DFT results

With transition-state theory with Eckart tunneling on PBE0-D3(BJ)//ωB97X-D3(BJ), we obtain for the gas-phase reaction NH3 + cyclo[CH2SiH2CH2SiH2] → CH3SiH2CH2SiH2NH2 (second reactant: a molecular model of a carbosilane ring of two Si; surface modeled: a low-k organosilicate) (remark: not checked against measurements) a log₁₀[k_∞(100 °C)/(cm³ molec⁻¹ s⁻¹)] of -30.9, a log₁₀[k_∞(200 °C)/(cm³ molec⁻¹ s⁻¹)] of -27.2, a log₁₀[k_∞(300 °C)/(cm³ molec⁻¹ s⁻¹)] of -24.7 and a log₁₀[k_∞(400 °C)/(cm³ molec⁻¹ s⁻¹)] of -22.9.